Simulation summary

1. a free-standing (111) film of 6 cation layers cut from polar orthorhombic (Pca21) Hf0.5Zr0.5O2, polar axis c, Hf and Zr in alternate planes, with 1 × (OH⁻ added on the positive face and H⁺ added on the negative face), doped with 1 Ge for Hf per 45 Å² cell, dopants in the outermost cation layer at the polarization's positive face: LDA on r2SCAN+rVV10 geometries (remark: not checked against measurements) solution energy (rutile GeO2 consumed, monoclinic HfO2 formed) 0.380 eV per Ge